DFT results

crystal & space group & case & functional & remark & result \\
\hline
vapor-phase elimination of atomic Cl from AlCl(NCO) to give Al(NCO) & - & - & PBE0-D3(BJ)//ωB97X-D3(BJ) & not checked against measurements & bond dissociation energy (BDE) at 0 K 3.17 eV \\
gaseous RhCp(CO)(CNMe)⁺ & - & doublet, cation of: carbonyl(cyclopentadienyl)(methyl isocyanide)rhodium & ωB97X-D3(BJ) & - & vibrational zero-point energy 3.868 eV \\
lutetium-doped Ga$_{0.75}$Sc$_{0.25}$N, hexagonal BN-like polymorph with planarity enforced, 16.7% cation-site doping & - & stress-free, one quasi-random Ga28Sc12Lu8N48 cell & DFT-r2SCAN & the same calculation in HSE06 missed its lab check & calculated band gap (counting any defect levels) 1.7 eV \\
gaseous LaCl2(NMe2) & - & name: dichloro(dimethylamido)lanthanum & binary-encounter-Bethe (BEB) theory on Hartree-Fock orbitals with an ωB97M-V threshold & not checked against measurements; Hartree-Fock's electronic state may differ from DFT's & total electron ionization (EI) cross-section maximum 19.1 Å²; electron energy E$_{max}$ at peak ionization cross section 72 eV \\
amorphous Al2SiO5 & - & one He atom, at one cell's lowest site, centred 2.96 Å from the nearest atom of the undisturbed glass, closest contact He to O 2.97 Å, at rest & r2SCAN+rVV10 & a learned potential made the glass & helium partial charge from Bader analysis -0.01 e; maximum atomic displacement of the glass 0.01 angstrom; deformation energy of the glass 0.00 eV \\
wurtzite gallium mononitride & P6$_{3}$mc & Ga-site Al neighboring a native N interstitial (Al$_\text{Ga}$–N$_\text{i}$), charge +1, spin 1, about Cs symmetry, nucleus: Ga with 4 N at 1.90 to 1.96 Å, 1.96 Å from the atom with the most spin, mean of 2 alike & DFT-HSE06 & the isotropic part lacks core polarization & Fermi contact term for ⁶⁹Ga 40.2 MHz; dipolar hyperfine coupling T(⁶⁹Ga) (A∥ = A$_{iso}$ + 2T) 10.9 MHz \\
A-type lanthanum sesquioxide & - & native O interstitial (O$_\text{i}$), charge +1, spin 1/2, about Ci symmetry, nucleus: O with 1 O at 1.32 Å and 3 La at 2.55 to 2.60 Å, part of the defect and with the most spin, mean of 2 alike & DFT-HSE06 & this charge is never the stable one & smallest-magnitude principal value of the ¹⁷O hyperfine tensor 37.9 MHz; ¹⁷O HFC principal value A$_{ii}$ (second largest in magnitude) 41.1 MHz; ¹⁷O A-tensor eigenvalue of largest magnitude -193 MHz; core-polarization contribution to the ¹⁷O isotropic hyperfine coupling constant 63.7 MHz \\
intermediate in the aqueous oxidation of the Si-Si bond of SiH2(OH)-SiH2F (a cluster model of silicon) by HO2⁻ & - & 3 further explicit waters, etchant at 1 mol/L, multistep oxidation; at this point: with the bond whole & B3LYP-D4/C-PCM & - & Si–Si distance to the leaving group 2.366 angstrom \\
Σ11 [1$\bar{1}$0] (441)_1/($\bar{2}$$\bar{2}$5)_2 asymmetric tilt boundary in an fcc Au bicrystal & - & - & RPBE & the same calculation in r2SCAN missed its lab check; a lower structure may exist; may depend on the cell's size & grain-boundary energy, γ$_{GB}$ 0.266 J m⁻² \\
decomposition of adsorbed CCNC to adsorbed C2 and adsorbed CN on Al/Co-terminated CoAl(110) & - & - & harmonic transition-state theory on rev-vdW-DF2 & this method missed its lab check on barriers & log10(k$_{f}$/s⁻¹) at 200 °C 4.1; log10(k$_{f}$/s⁻¹) at 300 °C 5.6; log10(k$_{f}$/s⁻¹) at 400 °C 6.6 \\
the gas-phase insertion BBr3 + SiCl2 → BBr2SiBrCl2 & - & - & transition-state theory with Eckart tunneling on r2SCAN-D4//ωB97X-D3(BJ) & the same calculation in ωB97M-V missed its lab check on rates; overstated, as the saddle lies below the reactants; may be far slower at low pressure & log₁₀ of the second-order rate constant (cm³ molecule⁻¹ s⁻¹) in the infinite-pressure limit at 100 °C -13.2; log₁₀ of the second-order rate constant (cm³ molecule⁻¹ s⁻¹) in the infinite-pressure limit at 200 °C -13.4; log₁₀ of the second-order rate constant (cm³ molecule⁻¹ s⁻¹) in the infinite-pressure limit at 300 °C -13.6; log₁₀ of the second-order rate constant (cm³ molecule⁻¹ s⁻¹) in the infinite-pressure limit at 400 °C -13.7 \\
reaction Sc(CH3CH(CH2)CH3)Cp2* → ScCp2* + CH3CH(CH2)CH3* on Al/Sc-terminated Al3Sc(111) & - & - & RPBE//rev-vdW-DF2 & a pose with a barely broken bond is lower & activation energy (E$_{a}$) relative to the adsorbed reactant state 0.16 eV \\
amorphous SiO$_{2}$ film surface with an areal OH density of 4.1/nm² & - & reaction O-H* + MoO2Cl2 → O-MoO2Cl* + HCl at a full inhibitor layer of (dimethylamino)trimethylsilane (bound by SiMe3(NMe2) + H* → SiC3H9* + C2H7N; 2.8 per nm²), 1.45 nm² cell, gas at 10 Pa & transition-state theory on HSE06-D3(BJ)//r2SCAN+rVV10 & not checked against measurements; one patch of a glass that a learned potential made; the slab has a lower form; with estimated vibrations & Arrhenius activation energy of the reaction from the adsorbed state at 400 °C 1.15 eV; log10(k/s⁻¹) from the adsorbed state at 400 °C 2.8; lg(k$_{rev}$/s⁻¹), T = 400 °C 7.5; log10 of the reaction probability per surface collision at 400 °C -10.3 \\
PF adsorbed on the Si-terminated CoSi$_{2}$(111) surface & - & - & rev-vdW-DF2 & - & Bader charge on the adsorbate (net) -0.49 e; work function change upon adsorption at one adsorbate per 1.12 nm² 0.10 eV; largest harmonic frequency of the adsorbed species 715 1/cm \\
gaseous Ti(NH2)2(NMe2)2 & - & name: diamidobis(dimethylamido)titanium & ωB97M-V//ωB97X-D3(BJ) & - & N 2p weight in the hole orbital created by vertical ionization 70 %; H 1s weight in the hole orbital created by vertical ionization 17 %; Ti 3d weight in the hole orbital created by vertical ionization 9 %; RMS radius of the orbital vacated by vertical ionization 1.7 angstrom \\
Si-Si bond cleavage in SiH$_{2}$(OH)-Si(SiH$_{3}$)$_{3}$ (a cluster model of silicon) by OH⁻ in aqueous solution & - & 3 further explicit waters, etchant at 1 mol/L, associative path & ωB97M-V/SMD//B3LYP-D4 & this method missed its lab check & Gibbs free energy barrier at 25 °C (largest rise from the reactants or any preceding minimum) 59.2 kJ mol⁻¹; log10 of the Eyring rate constant per bond (s⁻¹) at 25 °C and 1 M etchant 2.4; per-bond log_10(k$_{TST}$/L mol⁻¹ s⁻¹) at 25 °C in the dilute limit 5.7 \\